Simulation summary

| Compound | Symmetry | Theory | Result |
|---|---|---|---|
| PdK₂As₂ | Cmcm | DD-r²SCANH with spin-orbit coupling | calculated band gap 1.98 eV |
| GaV₈C₄ | C2/m | r²SCAN+rVV10 | volume 11.1 Å³/atom |
| Y7Zr8N16 | R-3m | PBEsol | bulk modulus 205 GPa |
| KBa3SbTe2 | Cc | r²SCAN+rVV10 | energy of formation -1.63 eV/atom |
| Bi₂O₅S (101̄) | P1 | r2SCAN | surface energy 0.36 J/m2 |
| Sn₃Zr₂Y₃ (0001) | P6₃/mcm | r2SCAN | adsorption energy of whole CH4 in r2SCAN -0.22 eV |
| Ba4Y2O5 | P4/mmm | r²SCAN+rVV10 | volume 27.2 Å³/atom |
| Ta₂CSeS | P6₃mc | r²SCAN+rVV10 | barrier to sliding 1.90 meV/Å²; barrier to sliding, at the harder gap if there are two 1.90 meV/Å² |